Computed values

| Crystal | Symmetry | Case | Functional | Result |
|---|---|---|---|---|
| ScNbVMo | Pm, No. 6 | +1.5% uniaxial strain parallel to [100] | PBE | mean density of states in a window of roughly ±0.2 eV centred on E_F 1.309 states/eV per atom; mean Fermi speed 2.748 10⁵ m/s; E_strain 1.043 meV atom⁻¹; uniaxial stress (tension positive) 1.148 GPa |
| ordered ZnS0.25Se0.5Te0.25 | P3m1, No. 156 | - | r2SCAN | m_e* 0.15 m0 |